1. Y<sub>2</sub>InGaO<sub>6</sub> (P-6m2, #187), +2% [11-20] uniaxial strain: MACE-MPA-0 (machine-learned potential) volume per atom 13.8 Å^3/atom